Calculated properties

formula	space group	theory	cell volume per atom [Å³/atom]
ordered Ga0.5In0.5As	P-4m2	LDA	24.7
AlGaP2	R3m	PW91	21.2